Calculated properties

When Hg4SSe3 (P-4m2) is calculated with Stillinger-Weber (force field), the volume per atom is 27.4 A^3/atom.
When Na2CaCd2Te4 (C2/m) is calculated with PBEsol+D3 (remark: doubtful: it includes the strain energy of another functional's geometry), the formation energy from the elements is -0.82 eV per atom.
We ran optB88-vdW on Sr2Pd2Ag (Immm) (+0.75% shear strain between [010] and [100]) and found that its N(E) within ~0.2 eV of E_F is 0.332 states/eV per atom.
We ran r²SCAN on Sc4PAs3 (Cmmm) (-1.5% uniaxial strain along [010]) and found that its cell length a is 7.709 angstrom, its cell length b is 10.71 angstrom, its c is 3.849 angstrom, its calculated density is 4.551 g/cm3, its ⟨d_NN⟩ is 2.671 angstrom and its d_min(As–first shell) is 2.678 angstrom.
When TiIrAgAl6 (P4mm) is calculated with PET-OMat-S (machine-learned potential), the elastic stiffness coefficient c44 is 27.85 GPa, the polycrystalline Poisson's ratio ν (Hill average) is 0.345, the polycrystalline longitudinal sound velocity is 5.157 km s⁻¹, the shear sound speed (polycrystalline) is 2.511 km s⁻¹ and the Debye temperature from elastic wave velocities is 316.4 K.
We ran SevenNet-l3i5 (machine-learned potential) on CaCdCu4O6 (Pmm2) and found that its bulk modulus B is 65 GPa.
We ran r²SCAN+SOC on NbMoN (Pmn2_1) and found that its formation energy from the elements is -0.66 eV per atom.
When SnReS3Se (P3m1) is calculated with DFT-LDA, the N(E) within ~0.2 eV of E_F is 0.405 states/eV per atom.
When Sn2Ge5Si (P3m1) (-1.5% uniaxial strain along [0001]) is calculated with AM05, the volume per atom is 25.4 A^3/atom.
We ran r²SCAN+D3(BJ) on BaSrIn4O8 (Pm) and found that its electron effective mass is 0.32 m₀.
We ran PET-MAD-S 1.6 (machine-learned potential) on HfV5 (P-3m1) and found that its wavenumber of the lowest-lying optical phonon at the Brillouin zone centre (negative if imaginary) is 112.7 cm⁻¹.
When K4CaSnSe2Te2 (Pm) is calculated with revM06, the calculated VBM–CBM gap is 3.02 eV.
When Mg4SnSe5 (Immm) is calculated with optB88-vdW (remark: doubtful), the orientationally averaged effective hole mass (harmonic average) is 0.254 m₀.
We ran PET-MAD-S 1.6 (machine-learned potential) on CuSn4 (Ccce) (-1% uniaxial strain along [010]) (remark: doubtful) and found that its strain energy E_s is 0.687 meV per atom and its axial stress under uniaxial loading (tensile positive) is -0.840 GPa.
We ran GGA-PBEsol on Pt3Au2Cu (P-3m1) (-1.5% uniaxial strain along [1-100]) and found that its wavenumber of the lowest-lying optical phonon at the Brillouin zone centre (negative if imaginary) is 28.77 cm⁻¹.
We ran GGA-PBEsol on Hg2SSe (I-42d) and found that its volume per atom is 27.2 A^3/atom.